First-principles data

PBE run on ordered W0.25Mo0.75N [#12], +1.5% (001) biaxial strain finished: lattice parameter along the a axis = 12.63 Å, lattice parameter b = 2.900 Å, c lattice constant = 4.923 Å, density = 10.63 g/cm3, mean nearest-neighbour distance = 2.176 Å, minimum distance from Mo to its nearest neighbors = 2.169 Å